Computed values

With HSE06, we obtain for the (100) surface of K2CaBr4 (space group C2/m) (6.1 Å film) an ionization potential of 6.76 eV.

Calculations on the (11-20) surface of TlCrOsO6 (space group P312) (5.1 Å film) with HSE06 yield an ionization potential of 7.23 eV.

Calculations on the In3AsS3(0 1 0) surface (space group Cm, No. 8) (film thickness 4.0 Å) with HSE06 (remark: doubtful) yield an ionization potential of 6.31 eV.

Calculations on an ultrathin sheet of WSTe (space group R3m, No. 160) (2 ML) with HSE06+D3 (remark: doubtful) yield an ionization potential of 3.97 eV.

Calculations on the (100) surface of Cs2TlSb (space group Imm2) (9.2 Å film) with PBEsol+D3(BJ) yield an ionization potential of 1.97 eV.

Calculations on the MnInF3(1 0 0) surface (space group Ama2, No. 40) (film thickness 8.1 Å) with HISS (remark: not the ground state) yield an ionization potential of 6.06 eV.

With HSEsol, we obtain for a (100) film of SrZnAsF (about 8 Å thick, with Bi for the outermost As) an ionization potential of 3.13 eV.

Calculations on the (11-20) surface of PbCdSTe (space group R3m) (8.4 Å film) with r2SCAN yield an ionization potential of 5.09 eV.

Calculations on an ultrathin sheet of Bi5SbS2Te7 (space group Cm, No. 8) (1 ML) with HISS yield an ionization potential of 6.00 eV.

Calculations on the (100) surface of Sc5Ga2N7 (space group C2/m) (9.8 Å film) with TASK yield an ionization potential of 4.85 eV.

With rVV10, we obtain for neutral antisite Te on the Se sublattice (TeSe) in a sheet of Sb2SeTe2 (20 atoms/cell) (remark: doubtful) an ionization potential of 5.27 eV.

Calculations on the In2Cd2O5(11-20) surface (space group R3m, No. 160) (film thickness 5.3 Å) with r2SCAN yield an ionization potential of 5.55 eV.

With r2SCAN+rVV10, we obtain for the AlCa2GeAs(0 1 0) surface (space group P21/m, No. 11) (film thickness 8.5 Å) an ionization potential of 3.72 eV.

Calculations on the Ge9C(11-20) surface (space group R3m, No. 160) (film thickness 7.8 Å) with HSE06 yield an ionization potential of 4.72 eV.

With LDA+SOC, we obtain for a (100) film of RbMgAgTe2 (about 9 Å thick, with S for the outermost Te) an ionization potential of 4.14 eV.

With HSE12s, we obtain for an ultrathin sheet of yttrium iodide (YI3) (space group R-3, No. 148) (2 ML) an ionization potential of 7.32 eV.

With r2SCAN, we obtain for the Sr2OTe(1 1 0) surface (space group Cmcm, No. 63) (film thickness 16.2 Å) an ionization potential of 4.49 eV.

Calculations on the LuO2(0 1 0) surface (space group C2/m, No. 12) (film thickness 5.3 Å) with r2SCAN+SOC yield an ionization potential of 4.08 eV.

Calculations on the (100) surface of InAl2P2Sb (space group I-4m2) (8.2 Å film) with mBEEF yield an ionization potential of 5.36 eV.

Calculations on an ultrathin sheet of WFeO4Cl (space group P4/nmm, No. 129) (2 ML) with r2SCAN+rVV10 (remark: not the ground state) yield an ionization potential of 8.43 eV.

Calculations on the (11-20) surface of CdGa4Sb4S (space group R3m) (4.3 Å film) with HSE06 yield an ionization potential of 5.34 eV.

Calculations on an ultrathin sheet of GaInSe2 (space group P3m1, No. 156) (2 ML) with PBEsol+D3 yield an ionization potential of 5.69 eV.

Calculations on an ultrathin sheet of LaFI2 (space group P63/mmc, No. 194) (4 ML) with BLYP+D3(BJ) yield an ionization potential of 6.06 eV.

Calculations on the PtTiO4(1 1 0) surface (space group I41md, No. 109) (film thickness 13.8 Å) with r2SCAN+D3(BJ) yield an ionization potential of 7.13 eV.

Calculations on the InSnRbCl6(11-20) surface (space group P312, No. 149) (film thickness 14.1 Å) with HISS yield an ionization potential of 7.74 eV.

Calculations on an ultrathin sheet of palladium selenite (PdSeO3) with MS-PBEl yield an ionization potential of 4.78 eV.

With HSE06, we obtain for the (001) surface of FeTeO3F (space group P21/c) (18.5 Å film) (remark: not the ground state) an ionization potential of 6.73 eV.

With HSE06, we obtain for the AuCsTeSe2(0 0 1) surface (space group C2/c, No. 15) (film thickness 7.3 Å) an ionization potential of 5.12 eV.

With SOGGA, we obtain for the (100) surface of Sr2ScO3F (space group P4/nmm) (4.0 Å film) an ionization potential of 4.65 eV.

With r2SCAN, we obtain for the (101) surface of Cs2PoCl2Br4 (space group I4/mmm) (12.5 Å film) an ionization potential of 6.60 eV.

With r2SCAN, we obtain for the Ga2SSeTe(0 1 0) surface (space group Cc, No. 9) (film thickness 10.3 Å) an ionization potential of 5.47 eV.

Calculations on the (0 1 0) surface of gallium(III) sulfide (Ga2S3) (space group Cm, No. 8) (film thickness 7.3 Å) with WC (remark: doubtful: the cells may differ in a second way, such as a distortion that only some of them made, so their differences needn't come from the stated change) yield an ionization potential of 6.14 eV.